Computed values

Compound, Symmetry, Functional, ΔE to next VB (same spin) [eV]
Li4BiMnO6, "C2, monoclinic", r2SCAN+U, 1.60